Formula	Space group	Case	Theory	Remark	Result	measured
Fe<sub>2</sub>MnCoPd<sub>2</sub>Ni<sub>2</sub>	Pmmm	2 + 2 superlattice	DFT (PBEsol)	-	D(E) averaged from about 0.4 eV below to about 0.4 eV above E<sub>F</sub> 1.014 states/eV per atom; spin polarization ratio near the Fermi energy -21.98 %; largest on-site spin moment 2.965 μB	-
CrMoN<sub>2</sub>	P3m1	2 + 2 superlattice	DFT (r2SCAN)	-	theoretical E<sub>g</sub> 0.0 eV	-
BST50 (BaSrTi<sub>2</sub>O<sub>6</sub>)	P4/mmm	1 + 1 superlattice	GLLB-SC	doubtful	reciprocal of the direction-averaged inverse hole effective mass 1.329 m_e	-
indium monotelluride (InTe)	-	2D slab, two layers, parallel, Te over In	PBE+D3(BJ)	-	E<sub>vac</sub> − E<sub>CBM</sub> 4.0 eV	-
FePdNiPt	P4/mmm	2 + 2 superlattice	MACE-MPA-0 (machine-learned potential)	-	enthalpy of formation -0.1 eV per atom	-
SnSTe	-	2D slab, two layers, parallel, Te over Sn	rev-vdW-DF2	doubtful	work function φ 5.8 eV	-
PdNiSiGe	Pm	1 + 1 superlattice	DFT (PBE)	-	average volume per atom 14 Å³/atom	-
hafnium silicate (HfSiO<sub>4</sub>)	P2<sub>1</sub>/c	-	DFT (r2SCAN)	-	theoretical E<sub>g</sub> 3.6 eV	HfSiO4 (amorphous): band gap 6.0 eV
Na2Zn3Te4	P-43m	-	DFT-LDA	-	effective mass of electrons 0.09 m_e	-
InGaAl2As3Sb	P21	2 + 2 superlattice	DFT (PBEsol)	-	enthalpy of formation -0.3 eV per atom	-
NbWAl10	P312	1 + 1 superlattice	DFT (PBEsol)	-	enthalpy of formation -0.2 eV per atom	-
PdPtGeSi	Pmn2<sub>1</sub>	2 + 2 superlattice	DFT (PBEsol)	doubtful: it includes the strain energy of another functional's geometry	enthalpy of formation -0.5 eV per atom	-
Ba2Ag2BiAs	P-3m1	2 + 2 superlattice	PET-MAD-S 1.6 (machine-learned potential)	-	Voigt–Reuss–Hill shear modulus 26.26 GPa; Hill-averaged Young's modulus 64.99 GPa; ν<sub>H</sub> 0.237; speed of sound (longitudinal, polycrystalline) 3.299 km/s; polycrystalline transverse sound velocity 1.936 km/s; Debye temperature derived from elastic moduli 204.3 K	-
Al<sub>3</sub>PAs<sub>2</sub>	Imm2	-	DFT (PBEsol)	-	lattice parameter a 3.966 Å; cell parameter along the b axis 11.89 Å; c-axis length 5.601 Å; mass density 3.292 g/cm3; mean distance to the closest neighbouring atom 2.400 Å; average nearest-neighbor distance around As (CN = 4) 2.451 Å	-
Mg2CdZnSe2S2	C2/m	2 + 2 superlattice	GLLB-SC	-	effective mass of electrons 0.31 m_e	-
GeSb<sub>2</sub>Se<sub>4</sub>	-	2D slab	DFT-LDA	doubtful: it includes the strain energy of another functional's geometry	enthalpy of formation -0.2 eV per atom	-
GeBi2SeTe3	-	sheet, two layers, parallel, Se over Te	DFT-LDA	doubtful: it includes the strain energy of another functional's geometry	binding energy per unit area between the two layers 0.115 J/m2	-
lithium tantalate (LiTaO<sub>3</sub>)	R-3c	-	DFT (PBE)	-	reciprocal of the direction-averaged inverse hole effective mass 1.791 m_e	-
LaYAl<sub>2</sub>O<sub>6</sub>	R32	1 + 1 superlattice	DFT (r2SCAN)	-	effective mass of electrons 1.64 m_e	-
AlGaP<sub>2</sub>	P-4m2	1 + 1 superlattice	WC	-	average volume per atom 21 Å³/atom	-
MoSeTe	P-6m2	-	MACE-MPA-0+D3(BJ) (machine-learned potential)	-	enthalpy of formation -0.5 eV per atom	-
carbon (C)	-	2D slab, two layers, parallel, C over C	DFT-LDA	doubtful: it includes the strain energy of another functional's geometry	binding energy per unit area between the two layers 0.086 J/m2	-
chalcopyrite silver aluminum telluride	-	-	HSE06@PBE	-	theoretical E<sub>g</sub> 2.0 eV	band gap 2.27 eV
Mg3AsP	P-42m	2 + 2 superlattice	DFT (PBEsol)	-	average volume per atom 22 Å³/atom	-